Calculated properties

DD-PBE0 on HSE06 geometries predicts that substitutional platinum in elemental silicon (Si) (charge +1, spin 1/2, about C3v symmetry, nucleus: Si with 4 Si at 2.35 to 2.37 Å, 6.04 Å from the atom with the most spin, mean of 3 alike) has a Voronoi atomic spin population ρ of 0.038 electrons.